Calculated properties

r2SCANh gives orthorhombic Ba7MgNb16O48 [Fmm2, #42] a calculated band gap of 3.59 eV.